LAK on r2SCAN geometries run on amorphous InGaZnO4 with a low mass density of 5.24 g cm⁻³, O atom (bonded to 1 In, 1 Ga and 2 Zn; 2.42 Å from the defect) at an O vacancy holding one H (charge -1; as H on metal; the missing O was bonded to 2 Ga and 1 Zn; nearest metals Ga at 1.8 Å, Zn at 2.0 Å, Ga at 2.8 Å, Zn at 3.1 Å and Zn at 3.6 Å) (remark: such values missed their lab check; a learned potential made the glass; it may ionize in a larger cell; metals trap two of the electrons, and in HSE06 such forms are almost never as stable as charge +1; the sign means little, as η is near 1) finished: ¹⁷O quadrupole coupling constant (C_Q) = -1.44 MHz
RPBE//r2SCAN+rVV10 run on amorphous SiO2 with 1.4 free OH per nm², etch step (*O)3Si(OH) + HF(g) → (*O)2SiF(OH) + *OH (HF breaking the Si-O back bond), at the Si that starts bonded to O at 1.62, O at 1.64, O at 1.64 and O at 1.66 Å, whose 1.64 Å bond breaks, 1.45 nm² cell (remark: not checked against measurements; a lower adsorbed state, with the proton already passed, may exist; one patch of a glass that a learned potential made; one site of one small amorphous model; the surface is metastable, as it has a lower form) finished: ΔE_ads prior to reaction (< 0 when bound) = -0.18 eV